SevenNet-l3i5 (machine-learned potential) run on TiSiO4 (Cmmm) finished: bulk modulus = 222 GPa
r²SCAN run on L12 Ni3Fe (Pm-3m, No. 221) (remark: doubtful: it includes the strain energy of another functional's geometry) finished: energy relative to the P2/m structure = -72.66 meV/atom
MACE-MPA-0 (machine-learned potential) run on CrFeCoSi (F-43m, No. 216), at p = 10 GPa finished: volume = 10.5 Å³/atom
PBEsol run on 33R-SiC (R3m), -0.8% uniaxial strain along [0001] finished: lattice constant a = 3.081 Å, lattice constant c = 82.42 Å, density = 3.242 g/cm³, mean distance to the nearest neighbour = 1.880 Å, shortest distance from C to its first shell of neighbours = 1.878 Å, longest distance from C to its first shell of neighbours = 1.885 Å [experiment: unstrained SiC (33R, R3m): a = 3.08, c = 83.1 Å; unstrained SiC (hexagonal, P63mc): density 3.21 g/cm³ (293 K)]
PET-OMAD-S (machine-learned potential) run on Ta2VC3 (Immm, No. 71) (remark: without LO-TO splitting) finished: highest zone-center phonon = 715 cm-1
PET-OMat-S (machine-learned potential) run on alpha-Ti (P63/mmc, No. 194) finished: lowest optical phonon at the zone centre (negative if imaginary) = 154.3 cm⁻¹
LDA run on rhombohedral LiNbO3 (R3c, No. 161), at p = 3 GPa finished: calculated band gap = 3.49 eV [experiment: LiNbO3 (R3c) at ambient pressure: optical gap 3.8 eV (single crystal, approximate, absorption edge at 330 nm)]
PBE run on CoAuGa2Al2 (R-3m, No. 166) finished: formation energy = -0.31 eV/atom
PBE run on cubic Laves phase EuPd2 (remark: doubtful) finished: density of states within about 0.2 eV of the Fermi level = 1.364 states/eV per atom, spin polarisation near the Fermi level = 65.24 %
PBE run on Fe2SiP (Pmc21, No. 26), ferromagnetic finished: density of states within about 0.2 eV of the Fermi level = 0.647 states/eV per atom, spin polarisation near the Fermi level = -59.48 %, largest spin moment on one atom = 0.826 μB
MS2 run on H12CuSnN2O6 (P-1, No. 2), biaxially strained by +3% in the (100) plane finished: magnetic moment = 0.05 μB/atom
mBJ run on Hf2SnSiO8 (Cmm2, No. 35), +1.5% equibiaxial strain in (010), other strain components zero finished: calculated band gap = 3.95 eV